Simulation summary

r²SCAN+U gives LiVO₅P (Pnma) (at 300 K) a cubic anharmonicity of the forces at classical thermal amplitudes as a percentage of the harmonic term of 14, a four-phonon percentage of the total scattering rate of heat-carrying phonons of 10 and a Wigner coherence term as a percentage of total κL of 17. DFT (r2SCAN) predicts that Sr4ZrN4 (P-1) (at 600 K) has a cubic anharmonicity of the forces at classical thermal amplitudes as a percentage of the harmonic term of 22, a four-phonon percentage of the total scattering rate of heat-carrying phonons of 15 and a Wigner coherence term as a percentage of total κL of 31. HSE06+SOC predicts that holes in Sr4Bi2O (I4mm) has a S (900 K, doping 1e+18 cm⁻³) of 529 uV/K, a S (900 K, doping 1e+19 cm⁻³) of 356 uV/K, a S (900 K, doping 1e+20 cm⁻³) of 176 uV/K and a S (900 K, doping 1e+21 cm⁻³) of 46 uV/K. HSE06+SOC gives electron transport in low-temperature monoclinic BiBaO₃ (P2₁/c) a peak τ-scaled power factor σS²/τ at room temperature of 6.0 ×10¹⁰ W/(m K² s), a peak τ-scaled power factor σS²/τ at 600 K of 21 ×10¹⁰ W/(m K² s) and a peak τ-scaled power factor σS²/τ at 900 K of 40 ×10¹⁰ W/(m K² s). DFT (r2SCAN) gives ZrCaO₃ (R-3) an electron–LO-phonon coupling constant αe of 5.08, an electron polaron binding energy of 422 meV and a mean LO phonon frequency ωLO of 78 meV. DFT (r2SCAN) predicts that B2 OsZr (remark: without LO-TO splitting) has an ω_max(Γ) of 183 1/cm. DFT (r2SCAN) predicts that WRu7 (P-6m2) has a Tc with μ* = 0.10 of 3.8 K and a Tc with μ* = 0.16 of 1.3 K. r²SCAN+rVV10 gives ZnBaGeSe₄ (Ama2) (at 600 K) an upper cut-off frequency enclosing 50% of the integrated spectral thermal conductivity κ(ω) for 100 nm grains of 35 1/cm and an upper cut-off frequency enclosing 90% of the integrated spectral thermal conductivity κ(ω) for 100 nm grains of 105 1/cm. PBEsol+U predicts that La2CuRuO6 (C2/m) (remark: without LO-TO splitting) has an ω_max(Γ) of 664 1/cm. r²SCAN+rVV10 and r²SCAN predicts that Ba₂P₇Br (P2₁/m) has a ν of the strongest IR band of 116 1/cm, an infrared intensity IIR of the strongest IR-active phonon of 164 km/mol, a sum of infrared (IR) band intensities of 984 km/mol and a highest polar longitudinal optical phonon frequency of 481 1/cm. DFT (r2SCAN) predicts that Ga₂BaO₄ (Ama2) has an electron–LO-phonon coupling constant αe of 3.02, an electron polaron binding energy of 118 meV, an electron-polaron mass m_pol of 0.72 m0, a Fröhlich electron-phonon coupling parameter for holes of 7.32 and a mean LO phonon frequency ωLO of 37 meV. DFT (r2SCAN) gives Ag2TeO3 (P21/c) a silver phonon band centre of 74 1/cm, a tellurium phonon band centre of 170 1/cm and an oxygen phonon band centre of 361 1/cm. DFT (r2SCAN) predicts that Au₂SrF₈ (I422) has a C11 of 40.2 GPa, a C12 of 26.0 GPa, a C13 of 26.2 GPa, a C33 of 55.3 GPa, a C44 of 15.7 GPa and a C66 of 16.7 GPa. r²SCAN+U predicts that CrBiGeO₆ (P4₂nm) (at 300 K) has a phonon thermal conductivity (κph) of 16 W/m-K, a kL (no isotope scattering) of 16 W/m-K, a phonon thermal conductivity for a grain size of 100 nm of 8.4 W/m-K, a lattice thermal diffusivity αL of 5.8 mm²/s, a volumetric heat capacity at constant volume of 2.79 MJ/(m³ K) and a heat-capacity-weighted anharmonic linewidth (% of frequency) of 1.0. HSE06+SOC predicts that electron transport in NbYSrBaO₆ (P-1) has a S (600 K, doping 1e+18 cm⁻³) of -710 uV/K, a S (600 K, doping 1e+19 cm⁻³) of -512 uV/K, a S (600 K, doping 1e+20 cm⁻³) of -317 uV/K and a S (600 K, doping 1e+21 cm⁻³) of -139 uV/K. DFT (r2SCAN) predicts that Y2ScN3 (Immm) has a volume of 13.6 A^3/atom. DFT (r2SCAN) predicts that Al₄BaO₇ (Pmn2₁) (at 600 K) has a lattice thermal conductivity along the a axis within a single 100 nm grain of 1.3 W/m-K, a phonon thermal conductivity in the b direction inside one 100 nm grain of 1.9 W/m-K and a lattice thermal conductivity along the c axis within a single 100 nm grain of 2.1 W/m-K. DFT (r2SCAN) predicts that GePN₃ (P2₁) has a high-frequency dielectric constant ε∞ of 4.36, a phonon contribution to the static permittivity of 4.22, an optical refractive index of 2.09, a birefringence of 0.144, a reflectance R (hν < Eg) of 0.124 and an αel of 7.53 Å³ per formula unit. DFT (r2SCAN) gives Zr₈C₅N₃ (R-3m) a mean on-site force constant Φii of Zr of 248 N/m, a mean on-site force constant Φii of C of 213 N/m and a mean on-site force constant Φii of N of 167 N/m. HSE06+SOC gives holes in LuBiO2 (R-3m) a S (300 K, doping 1e+18 cm⁻³) of 0 uV/K, a S (300 K, doping 1e+19 cm⁻³) of 0 uV/K, a S (300 K, doping 1e+20 cm⁻³) of 2 uV/K and a S (300 K, doping 1e+21 cm⁻³) of -1 uV/K. DFT (r2SCAN) gives Tb₂SrS₄ (Pnma) (at 600 K) a median MFP of heat-carrying phonons of 14 nm, a median velocity of the phonons responsible for heat conduction of 2.2 km/s and a κ-weighted median phonon relaxation time of 5.1 ps. DFT (r2SCAN) gives Ni₇Ca₃B₂ (R-3m) (remark: without LO-TO splitting) an ω_max(Γ) of 618 1/cm. r²SCAN+rVV10 gives Mn₂Ba₃S₆ (I4/mmm) (at 300 K) (remark: metallic, and in good metals electrons carry most of the heat; the lattice part leaves out scattering by electrons, so may be too high) a phonon thermal conductivity (κph) of 1.9 W/m-K, a kL (no isotope scattering) of 2.0 W/m-K, a phonon thermal conductivity for a grain size of 100 nm of 1.6 W/m-K, a lattice thermal diffusivity αL of 1.3 mm²/s, a volumetric heat capacity at constant volume of 1.55 MJ/(m³ K) and a heat-capacity-weighted anharmonic linewidth (% of frequency) of 2.6. r²SCAN+rVV10 gives Sr5Se4S (I4/mmm) (at 600 K) a median MFP of heat-carrying phonons of 17 nm, a median velocity of the phonons responsible for heat conduction of 2.2 km/s and a κ-weighted median phonon relaxation time of 8.2 ps.